Calculated properties

Q: What does transition-state theory on optB88-vdW//r2SCAN+rVV10 (no better than guessing on published processes) give for the initial uptake of MoCl5 after the inhibitor C6H6 (100 Pa; a full layer wherever it stays) on bare Mo(110) vs. a-SiO2 (4.1 OH/nm²) (p_precursor = 10 Pa) (remark: r2SCAN+rVV10 missed its lab check on sticking probabilities; first steps on ideal surfaces, not a film's selectivity; one patch of a glass that a learned potential made; the slab has a lower form; this approach missed its lab check on selectivity; uptake on Mo(110) may be too high; uptake on SiO2 may be too low)?
A: The log10 of the uptake rate on Mo(110) over that on SiO2 (250 °C) is 0.0, the log10 of the uptake rate on Mo(110) over that on SiO2 (400 °C) is 0.4 and the log10 of the uptake rate on Mo(110) over that on SiO2 (550 °C) is 0.8.